First-principles data

1. bare a-Al2O3 surface, C atom (bonded to 3 H and N; one of 2 alike) of intact adsorbed SiMe3(NMe2), adsorbed at an areal density of 0.90/nm²: PBEsol ΔSCF on r2SCAN+rVV10 geometries (remark: not checked against measurements; one small patch, and a learned potential made the glass; at best metastable, as a reacted form is lower) core-level C 1s binding-energy shift (relative to C bonded to 3 H and N in gaseous SiMe3(NMe2)) 0.54 eV
2. bare Cu(111), C atom (in CO; bonded to O, and to 3 Cu of the surface) of reacted Fe(CO)5 (split into C4FeO4 (on Cu) and CO (on Cu)), coverage 1.14 per nm²: r2SCAN ΔSCF on r2SCAN+rVV10 geometries (remark: not checked against measurements; other products may be lower) core-level C 1s binding-energy shift (relative to C bonded to O and Fe in gaseous Fe(CO)5, a mean over 5 such atoms, after adding the adsorbate-free surface's work function) -3.45 eV, initial-state part of the C 1s shift (relative to C bonded to O and Fe in gaseous Fe(CO)5, a mean over 5 such atoms, after adding the adsorbate-free surface's work function) -0.01 eV, final-state (screening) part of the C 1s shift (relative to C bonded to O and Fe in gaseous Fe(CO)5, a mean over 5 such atoms, after adding the adsorbate-free surface's work function) -3.44 eV
3. pristine (001) facet of m-HfO2, C atom (bonded to H and 2 C) of intact adsorbed hexafluoroacetylacetone (enol), adsorbed at an areal density of 0.95/nm²: r2SCAN ΔSCF on r2SCAN+rVV10 geometries (remark: not checked against measurements; the surface is metastable, as it has a lower form; at best metastable, as a reacted form is lower; a bond of the surface opens) core-level C 1s binding-energy shift (relative to C bonded to H and 2 C in gaseous Hhfac) -1.39 eV, initial-state part of the C 1s shift (relative to C bonded to H and 2 C in gaseous Hhfac) -0.01 eV, final-state (screening) part of the C 1s shift (relative to C bonded to H and 2 C in gaseous Hhfac) -1.38 eV
4. hydroxylated monoclinic ZrO2 (-111) facet with 4.5 μ-OH groups per nm², C atom (bonded to N and 3 C; one of 2 alike) of intact adsorbed SiH2(NHtBu)2, adsorbed at an areal density of 0.75/nm²: HSE06 ΔSCF on r2SCAN+rVV10 geometries (remark: not checked against measurements; a bond of the surface opens) core-level C 1s binding-energy shift (relative to C bonded to N and 3 C in gaseous SiH2(NHtBu)2) -0.78 eV